Simulation summary

Compound & Symmetry & System & Functional & Remark & Average N–Si bond length (3 bonds of the defect N, 64-site supercell, single k-point) [Å] \\
\hline
diamond cubic Si & Fd-3m & Ge on Si's site next to interstitial N, charge 0, Cs symmetry & HSE06 at r²SCAN's lattice & further local modes may be missing & 1.748 \\